## CH₃O adsorbed on the (0001) face of ruthenium after preadsorption of 1.9 C5H4CH3 groups per nm², 1.59 nm² of surface per periodic cell
rev-vdW-DF2 results
minimum bond length from adsorbed-species oxygen to surface ruthenium: 2.15 Å
intramolecular C–H bond length of the adsorbed species: 1.10 Å
intramolecular C–O bond length of the adsorbed species: 1.42 Å